{"formula": "polar o-ZrO2 with 6.25% of the cations replaced by Y and 1.56% of the O sites left vacant as compensation", "case": "(001) thin film, in-plane biaxial strain -3%, one Zr30Y2O63 quasirandom supercell, homogeneous ferroelectric switching along the Pbcm path in which O²⁻ penetrates the cation planes", "xc": "GGA-PBEsol", "remark": "not checked against measurements", "switching barrier Eb [meV per formula unit]": 103.3, "end-point energy difference of the switching path (final minus initial) at fixed dopant arrangement [meV per formula unit]": 1.7, "c-axis spontaneous polarization, half the polarization change on switching [μC/cm2]": 65.6}
{"formula": "4H-silicon carbide", "sg": "P63mc", "case": "W_i center, 4H polytype, charge +1, spin 1/2, about C3v symmetry, nucleus: Si with 4 C at 1.86 to 1.89 Å, 4.93 Å from the atom with the most spin, mean of 3 alike", "xc": "HSE", "remark": "the isotropic part lacks core polarization", "²⁹Si A-tensor principal component of least magnitude [MHz]": -5.63, "middle principal silicon-29 HFC value by magnitude [MHz]": -5.72, "largest-magnitude principal value of the ²⁹Si hyperfine tensor [MHz]": -6.77}
{"formula": "gaseous CF3CH2I", "case": "name: 1,1,1-trifluoro-2-iodoethane", "xc": "r²SCAN-D4//ωB97X-D3(BJ)", "IE_ad [eV]": 9.72}
{"formula": "p(2×2) asymmetric-dimer phase of clean Si0.5Ge0.5(100)", "case": "surface Si atom (bonded to 3 Ge, and to S of the adsorbate; 0.5 Å below the adsorbate-free surface's top heavy atom) beside reacted H2S (split into SH (on Si) and H (on Ge)), surface concentration Γ = 0.82 nm⁻²", "xc": "HSE06 ΔSCF on r²SCAN+rVV10 geometries", "remark": "its lab check passed, but had no case like this; one random arrangement of the alloy; other products may be lower", "EB(Si 2p3/2) (adsorbate-free surface E_vac = 0, calibrated to one experimental line) [eV]": 104.69, "Si 2p3/2 binding energy shift relative to the substrate peak [eV]": 0.47}
{"formula": "non-crystalline In–Ga–Zn oxide with [In]:[Ga]:[Zn] = 3:1:1", "case": "In atom (neighbours O at 2.04, 2.22, 2.23, 2.32 and 2.43 Å; H at 1.80 Å; nearest metal Ga at 2.93 Å; 1.8 Å from the defect) at an O vacancy holding one H (charge +1; as H on metal; the missing O was bonded to 2 In and 1 Zn; nearest metals In at 1.8 Å, Zn at 1.9 Å, In at 2.1 Å, In at 3.3 Å and Zn at 3.4 Å)", "xc": "LAK ΔSCF on r²SCAN geometries", "remark": "not checked against measurements; a learned potential made the glass; includes a lasting rearrangement of the glass; without the cell's charged background, about 0.2 eV higher per unit of positive charge", "ΔEB(In 3d) with respect to the pristine-film In average [eV]": 0.14}
{"formula": "near-surface diffusion of atomic H into the Rh(110) slab", "case": "hydrogen coverage 1.6 nm⁻², from the most favorable site on the surface to the most favorable one at most 2.15 Å beneath it", "xc": "rev-vdW-DF2", "effective barrier for the overall process, ZPE not included [eV]": 0.75, "zero-point vibrational energy (ZPVE) correction to the barrier height [eV]": 0.01, "attempt frequency ν0 (T = 300 °C) [s⁻¹]": 5.3e+12}
{"formula": "monoclinic HfO2", "sg": "P21/c", "case": "Ba on Hf's site, net spin 1 μB at charge -1 and 0 μB at charge -2", "xc": "DD-r²SCAN", "remark": "one charge is never the lowest (negative U); such barriers missed their lab check, and real ones can be far lower", "Eb,n (classical, CC diagram, q = -1 before capture) [eV]": 1.12, "Marcus barrier for conduction-band electron capture by the -1 charge state [eV]": 1.57}
{"formula": "the reaction CHNH2* → CHNH* + H* on Si-terminated TaSi2(10-12)", "xc": "r²SCAN+rVV10//rev-vdW-DF2", "remark": "not checked against measurements; the surface itself rearranges", "ΔE_rxn (species adsorbed separately) [eV]": -0.36}
{"formula": "bare Ru(0001) surface", "case": "reaction C6H6N* + NH3 → aniline + NH2* at a full inhibitor layer of aniline (bound by aniline → C6H6N* + ½ H2; 1.9 per nm²), surface cell area 1.57 nm², p = 10 Pa", "xc": "transition-state theory on r²SCAN+rVV10", "remark": "this method missed its lab check on layers' densities and losses; the loss may only thin the layer", "base-10 logarithm of the per-site net rate in s⁻¹ at 150 °C, assuming no competing reactions": -18.8, "base-10 logarithm of the per-site net rate in s⁻¹ at 250 °C, assuming no competing reactions": -13.9, "base-10 logarithm of the per-site net rate in s⁻¹ at 350 °C, assuming no competing reactions": -10.5, "base-10 logarithm of the per-site net rate in s⁻¹ at 450 °C, assuming no competing reactions": -8.1}
{"formula": "w-AlN with 16.7% Sc on the cation sublattice, ordered as complete columns parallel to c", "case": "single-domain configuration, supercell of Al40Sc8N48, σij = 0 for all components", "xc": "LDA", "elastic constant C11 [GPa]": 347, "elastic constant C12 [GPa]": 155, "elastic constant C13 [GPa]": 128, "elastic constant C33 [GPa]": 283, "elastic constant C44 [GPa]": 107}
{"formula": "a-SiO2 (4.1 OH/nm²)", "case": "band of the twist of CH2 bonded to C and N (mixed with the rock of CH3 bonded to C; 3 modes per cell) at the reacting site after the step O-H* + Hf(NEtMe)4 → O-Hf(NEtMe)3* + HNEtMe, A_cell = 1.5 nm²", "xc": "r²SCAN+rVV10", "remark": "such values missed their lab check in r2SCAN+rVV10; one small patch, and a learned potential made the glass; the product may have lower forms", "mean harmonic wavenumber weighted by IR intensity [cm^-1]": 1322}
{"formula": "Si–O bond cleavage in SiH(OSiH3)2–OSiH3 (HSQ cluster model) by H3PO4 in aqueous solution", "case": "explicit solvation by 3 further H2O, 1 mol dm⁻³ etchant, by an associative mechanism", "xc": "r²SCAN-D4/SMD//B3LYP-D4", "remark": "this method missed its lab check", "Δ‡G at 25 °C (greatest increase from the reactants or any preceding local minimum) [kJ mol⁻¹]": 70.5, "log₁₀(k_TST/s⁻¹) per bond (25 °C, [etchant] = 1 M)": 0.4}
{"formula": "Si-doped antipolar orthorhombic Pbca ZrO2 with 6.25% of the cation sites occupied by Si", "case": "Zr30Si2O64 SQS supercell, one configuration, matched to the polar phase's (111) plane at -2% biaxial strain, own lowest-energy orientation", "xc": "HSE06 on r²SCAN+rVV10 geometries", "remark": "not checked against measurements", "calculated band gap Eg (counting any defect levels) [eV]": 5.16}
{"formula": "Cu* + Al(CH3)2ClI* → Cu(CH3)* + Al(CH3)ClI* on Al-terminated θ-CuAl2(001)", "xc": "RPBE//rev-vdW-DF2", "remark": "the surface itself rearranges; the path may rise further; only an estimate, as no saddle converged", "activation barrier with respect to the separately adsorbed reactants [eV]": 0.43}
{"formula": "bare NiAl(110)", "case": "reaction RuCp2 → Ru(C5H5)* + C5H5* (RuCp2 = bis(cyclopentadienyl)ruthenium), 0.92 nm² cell", "xc": "RPBE//r²SCAN+rVV10", "remark": "r2SCAN+rVV10 missed its lab check on barriers; a higher saddle may lie on the way; a lower path may exist; other bonds change too; the saddle covers only part of the step", "surface reaction barrier starting from the adsorbed state [eV]": 2.36, "transition-state energy referenced to the reactants at infinite separation [eV]": 2.59}
{"formula": "the reaction CH3* → CH2* + H* on Mo(110) precovered with 7.1 CH3 per nm²", "case": "1.12 nm² cell", "xc": "rev-vdW-DF2", "C-H bond length in the transition state (breaking bond) [Å]": 1.58, "imaginary frequency of the transition state (magnitude, rigid slab) [cm^-1]": 1036, "transition-state net Bader charge of the adsorbate [e]": -0.76, "ZPE correction to the forward barrier [eV]": -0.15}